Computed values

We ran DFT-HSE06 on Be on Ga's site next to Mg on Ga's site in β-Ga2O3 in C2/m (in its lowest form at each charge) (remark: not checked against measurements) and found that its (-/0) defect level above the top of the valence band is 1.44 eV, its rate of change with pressure of ET − EV for the (0/-1) level is -21 meV/GPa and its d[EC − ε(0/-1)]/dP is 67 meV/GPa.
We ran DFT-HSE06 on a H interstitial in θ-aluminium oxide in C2/m (M_tot = 1 μ_B at q = 0, M_tot = 0 μ_B at q = -1) (remark: one charge is never the lowest (negative U)) and found that its (-/0) defect level above the top of the valence band is 3.27 eV and its (-/0) defect level below the bottom of the conduction band is 3.31 eV.
We ran DD-r2SCAN on Sc substituting for Hf complexed with Y substituting for Hf in monoclinic hafnium dioxide (lowest-energy configuration for each charge state) (remark: the pair may not be bound; its two charges lie on unlike sites or axes; not checked against measurements) and found that its (2-/0) defect level above the top of the valence band is 1.52 eV, its rate of change with pressure of ET − EV for the (0/-2) level is 3 meV/GPa and its d[EC − ε(0/-2)]/dP is 5 meV/GPa.